Cd_Dy in C-type dysprosium sesquioxide (at the 8a Wyckoff position with 6 O nearest neighbours, average distance 2.28 Å) was studied in HSE06 (remark: this charge state isn't settled), where its shortest Cd–O separation, defect charge +1 equals 2.21 Å, its Δr(Cd) from the lattice site, q = +1 equals 0.00 Å, its shortest Cd–O separation, defect charge -1 equals 2.33 Å and its Δr(Cd) from the lattice site, q = -1 equals 0.01 Å.